DFT results

formula, case, theory, remark, "surface binding energy of the adsorbate, Eb (negative if bound) [eV]", adsorption energy penalty vs. the clean surface (positive = weaker binding) [eV]
MoOCl₄ adsorbed on the Mo(321) surface precovered with 7.2 × 10^14 CO/cm², 1.11 nm² cell, RPBE//rev-vdW-DF2, "the same calculation in rev-vdW-DF2 missed its lab check on clean surfaces; the layer rearranges into a higher form than its reference, and a lower one may exist; it may split as it lands", -2.26, 2.39